DFT results

Compound; Space group; Case; Theory; Remark; Result
reaction Ru(cymene)(chd)* → Ru(cyclo[C(CH(CH2)(CH3))CHCHC(CH3)CHCH])(chd)* + H* on Ru(10-15) precovered with 0.6 cymene per nm²; -; 1.69 nm² cell, chd: 1,3-cyclohexadiene, cymene: p-cymene; rev-vdW-DF2; "this method missed its lab check on clean surfaces' barriers; an adsorbate's ring lies on the surface, and has nearly left its metal; it may split as it lands; the search may have missed a lower arrangement of the layer"; transition-state energy relative to the adsorbed reactant 0.63 eV
monoclinic HfO2; P21/c; As on O's site, threefold O site, charge +5, As relaxed off the site, like an interstitial beside a vacancy; HSE06; -; "5th shortest As···O contact distance among O atoms adjacent to As or to its initial position 3.26 Å; As–O stretching force constant for the 5th nearest O among the neighbors of As and of its initial site -0.7 eV/Å²; 6th shortest As···O contact distance among O atoms adjacent to As or to its initial position 3.36 Å; As–O stretching force constant for the 6th nearest O among the neighbors of As and of its initial site 0.0 eV/Å²; As–Hf distance for the 3rd nearest Hf atom among the neighbors of As and of its initial site 3.66 Å; As–Hf stretching force constant for the 3rd nearest Hf among the neighbors of As and of its initial site 1.3 eV/Å²"
Rh; Fm-3m, no. 225; (111) cleavage through a layer of interstitial B, 1 B per 4 primitive in-plane unit cells (planar density 4.0 × 10¹⁴ cm⁻²), electrically neutral cell, fracture plane between layers initially 2.19 Å apart; r²SCAN; "not checked against measurements; r2SCAN probably overstates the clean faces' magnetism"; "change in relaxed cleavage energy per boron atom (energy of segregation from the crystal to the cleaved surface, negative means embrittlement) -0.15 eV; relative change in relaxed cleavage energy compared with the pristine crystal -2.2 %; relaxed cleavage energy (sum over both faces) 4.44 J/m²"
single Ti atom adsorbed on Ta(110) at a biaxial strain of −1.5%; -; -; transition-state theory on RPBE with r2SCAN+rVV10's prefactor; "not checked against measurements; functionals disagree on its spin"; "jump rate per path along the easiest diffusion direction at 25 °C 7e+08 s⁻¹; jump rate per path along the easiest diffusion direction at 100 °C 3.5e+09 s⁻¹; jump rate per path along the easiest diffusion direction at 250 °C 2.1e+10 s⁻¹; jump rate per path along the easiest diffusion direction at 400 °C 5.8e+10 s⁻¹"
Ge(110), H-capped at every top Ge atom, with Br in place of 4.4 H per nm²; -; removal of one surface atom as GeBr2(g), simulation cell with a 1.36 nm² cross-section parallel to the surface; rev-vdW-DF2//r2SCAN+rVV10; "not checked against measurements; an upper bound"; energy required for removal at the least strongly held site found, any ligands being taken from the surface 2.58 eV
one Re atom on free-standing monolayer 1H-MoS2 with Nb in place of one Mo; -; where it lands, in a periodic sheet of 81 atoms; HSE06+rVV10 on r2SCAN+rVV10 geometries; -; "highest occupied molecular orbital (HOMO) energy with respect to the vacuum on the atom's side of the sheet -5.43 eV; LUMO energy relative to the vacuum level on the atom's side -4.26 eV"
amorphous SiO2 with 4.1 OH per nm²; -; "reaction O-H* + O-SiMe(OMe)2* → (O)2SiMe(OMe)* + MeOH (later ligand exchange; following O-H* + SiMe(OMe)3 → O-SiMe(OMe)2* + MeOH; the grafted Si is bonded to one O of the surface), 1.45 nm² cell"; HSE06-D3(BJ)//r2SCAN+rVV10 with a ωB97M-V cluster correction; "not checked against measurements; one patch of a glass that a learned potential made"; "reaction energy to the separated products 0.69 eV; reaction energy to the bound products, pre-desorption 0.36 eV; ΔE for desorption of the volatile product 0.32 eV"
HfB2; P6/mmm, no. 191; Mg_i; PBEsol on r2SCAN geometries; "not checked against measurements; may not be converged with the cell's size; it pushes an atom of B off its site"; Mg defect formation energy (reference: elemental bulk Mg) 11.39 eV
oxygen vacancy in amorphous Ga–Zn–O (Ga:Zn = 5:1); -; averaged over 7 sites, each O site surrounded by 2 Ga + 1 Zn, Fermi level at the conduction band minimum, referenced to ½O2; HSE06; "a learned potential made the glass; not checked against measurements"; energy of formation for charge state +2 4.92 eV
non-crystalline In–Ga–Zn oxide with [In]:[Ga]:[Zn] = 10:1:1; -; "O atom (bonded to 3 In and 1 Zn; 3.71 Å from the defect) at an O vacancy (charge 0; the missing O was bonded to 2 In and 1 Ga; nearest metals Ga at 1.5 Å, In at 1.6 Å, In at 2.3 Å, In at 3.2 Å and In at 3.5 Å)"; HSE06 on r2SCAN geometries; "such values missed their lab check; a learned potential made the glass"; C_Q(¹⁷O) -4.75 MHz
TaC; Fm-3m, no. 225; vacancy-mediated Fe diffusion, replacing carbon, with a carbon-site vacancy as its partner; optB86b-vdW on r2SCAN geometries; "not checked against measurements; activation energies built on it missed their lab check"; "migration barrier in all three dimensions 2.36 eV; E_saddle,max (solute hops) − E_min (solute–vacancy pair) 1.52 eV"
interstitial S in the subsurface of Al-terminated Al3Ta(110); -; 1.4 S/nm², most stable site at a depth of 2.15–5 Å; rev-vdW-DF2; metastable, as a structure with a displaced host atom lies over 1 eV lower; "height of S relative to the top atomic plane of the clean surface -5.19 Å; r(S–nearest Al) 2.08 Å; r(S–nearest Ta) 2.32 Å; Bader effective charge of S -2.04 e"